crystal	system	functional	remark	isotropic ¹⁷⁷Hf hyperfine coupling a [MHz]	axial ¹⁷⁷Hf hyperfine coupling b (A∥ = a + 2b) [MHz]
monoclinic HfO$_{2}$	Cu interstitial complexed with Sn substituting for Hf, charge +2, spin 1/2, about C1 symmetry, nucleus: Hf with 7 O at 2.04 to 2.23 Å and 1 Cu at 2.56 Å, 2.56 Å from the atom with the most spin	PBEsol on HSE06 geometries	hardly checked against measurements for such a metal; the isotropic part lacks core polarization	-5.35	-0.24